Simulation summary

- AgCuZnSnTe4 (space group Ama2): r2SCAN ρ_calc 5.921 g/cm3, mean NN distance 2.620 Å, cell length a 8.866 Å, unit-cell parameter b 8.817 Å, cell length c 12.43 Å
- CuCoCl₃ (space group Cmc2₁, #36): r²SCAN+D3(BJ) ρ_calc 3.628 g/cm3, mean NN distance 2.259 Å, cell length a 3.583 Å, unit-cell parameter b 19.57 Å, cell length c 5.975 Å, average distance from the Cu site to its 5 nearest neighbors 2.467 Å
- Ti2N2O (space group C2/m): r2SCAN ρ_calc 4.684 g/cm3, mean NN distance 1.989 Å, cell length a 13.15 Å, unit-cell parameter b 3.022 Å, cell length c 7.610 Å, interaxial angle β in the conventional cell 100.6 degrees
- LuMnRuGe₂ (space group I4̄m2, #119): PBEsol ρ_calc 9.628 g/cm3, mean NN distance 2.546 Å, cell length a 3.961 Å, cell length c 10.47 Å, average distance from the Lu site to its 16 nearest neighbors 3.171 Å
- Sn2C (space group Fm-3m): r2SCAN ρ_calc 6.587 g/cm3, mean NN distance 2.733 Å, cell length a 6.312 Å, average distance from the Sn site to its 4 nearest neighbors 2.733 Å
- CaLi2Al (space group P63/mmc): r2SCAN ρ_calc 1.474 g/cm3, mean NN distance 2.839 Å, cell length a 4.727 Å, cell length c 9.421 Å, average distance from the Li site to its 10 nearest neighbors 3.004 Å
- CI₃F (space group Pnma, #62): r²SCAN+D3(BJ) ρ_calc 4.271 g/cm3, mean NN distance 1.843 Å, cell length a 8.850 Å, unit-cell parameter b 10.55 Å, cell length c 6.855 Å, mean first-shell distance ⟨R⟩ for the I site 2.172 Å
- Zn₃N₂ (space group P6₃/mmc, #194): PBEsol ρ_calc 6.424 g/cm3, mean NN distance 2.017 Å, cell length a 3.362 Å, cell length c 11.84 Å, mean first-shell distance ⟨R⟩ for the Zn site 2.073 Å; vs experiment: Zn3N2 (cubic, Ia-3): density = 6.22 g/cm³ (298 K)
- Ta2VSnSe8 (space group P3m1): rev-vdW-DF2 ρ_calc 7.053 g/cm3, mean NN distance 2.610 Å, cell length a 3.562 Å, cell length c 24.92 Å, average distance from the Ta site to its 6 nearest neighbors 2.622 Å
- Cd₃ZnS₂Te₂ (space group Pm, #6): HSE06 ρ_calc 5.230 g/cm3, mean NN distance 2.530 Å, cell length a 7.481 Å, unit-cell parameter b 4.325 Å, cell length c 7.523 Å, interaxial angle β in the conventional cell 109.7 degrees
- La₂PdCuGe₂ (space group P6̄m2, #187): PBEsol ρ_calc 7.506 g/cm3, mean NN distance 2.722 Å, cell length a 4.284 Å, cell length c 8.255 Å, average distance from the Pd site to its 3 nearest neighbors 2.473 Å
- MgZr₃P (space group Pm3̄m, #221): r2SCAN ρ_calc 4.623 g/cm3, mean NN distance 2.657 Å, cell length a 4.907 Å, average distance from the P site to its 6 nearest neighbors 2.453 Å
- Cu₂ZnZrSe₄ (space group C2, #5): r2SCAN ρ_calc 5.382 g/cm3, mean NN distance 2.447 Å
- Ba₂SrZr₃O₉ (space group Cmm2, #35): PBEsol ρ_calc 5.968 g/cm3, mean NN distance 2.243 Å, cell length a 5.895 Å, unit-cell parameter b 17.67 Å, cell length c 4.167 Å, average distance from the Zr site to its 6 nearest neighbors 2.084 Å
- In₄Al₂N₃P₃ (space group P3m1, #156): r2SCAN ρ_calc 4.835 g/cm3, mean NN distance 2.191 Å, cell length a 3.728 Å, cell length c 18.50 Å, average distance from the P site to its 4 nearest neighbors 2.421 Å
- Cr₄NiGaC₂ (space group P6̄m2, #187): r2SCAN ρ_calc 7.075 g/cm3, mean NN distance 2.103 Å, cell length a 2.825 Å, cell length c 12.24 Å, average distance from the Cr site to its 3 nearest neighbors 1.944 Å
- Ga2In2Se3Te3 (space group P2/m): r²SCAN+D3(BJ) ρ_calc 6.107 g/cm3, mean NN distance 2.625 Å, cell length a 7.098 Å, unit-cell parameter b 3.892 Å, cell length c 9.863 Å, interaxial angle β in the conventional cell 99.34 degrees
- MgLaNi₂Al₂ (space group P3̄m1, #164): r2SCAN ρ_calc 5.022 g/cm3, mean NN distance 2.609 Å, cell length a 4.229 Å, cell length c 7.142 Å, average distance from the Al site to its 4 nearest neighbors 2.462 Å
- Ca₅Ga₄Pb (space group P4/mmm, #123): r2SCAN ρ_calc 4.492 g/cm3, mean NN distance 3.168 Å, cell length a 3.675 Å, cell length c 18.79 Å, average distance from the Pb site to its 14 nearest neighbors 3.574 Å
- LuSc₃Ru₆Ni₂ (space group R3m, #160): r2SCAN ρ_calc 9.075 g/cm3, mean NN distance 2.692 Å, cell length a 5.114 Å, cell length c 25.05 Å, average distance from the Lu site to its 16 nearest neighbors 3.042 Å
- MgLi2GeSe4 (space group I-42m): r2SCAN ρ_calc 3.694 g/cm3, mean NN distance 2.435 Å, cell length a 5.726 Å, cell length c 11.70 Å, average distance from the Li site to its 4 nearest neighbors 2.516 Å; vs experiment: MgLi2GeSe4 (orthorhombic): density = 3.686 g/cm³ (single crystal, 153 K, calculated from X-ray cell)
- HfGe₃O₈ (space group Cc, #9): HSE06 ρ_calc 7.370 g/cm3, mean NN distance 1.858 Å, cell length a 8.998 Å, unit-cell parameter b 9.768 Å, cell length c 7.008 Å, interaxial angle β in the conventional cell 129.9 degrees
- Hf₃GeO (space group Cmcm, #63): r2SCAN ρ_calc 12.95 g/cm3, mean NN distance 2.357 Å, cell length a 3.467 Å, unit-cell parameter b 10.97 Å, cell length c 8.412 Å, average distance from the Hf site to its 2 nearest neighbors 2.300 Å
- Be2Zn2STe3 (space group R3m): HSE06 ρ_calc 5.019 g/cm3, mean NN distance 2.370 Å, cell length a 4.042 Å, cell length c 39.55 Å, average distance from the Be site to its 4 nearest neighbors 2.415 Å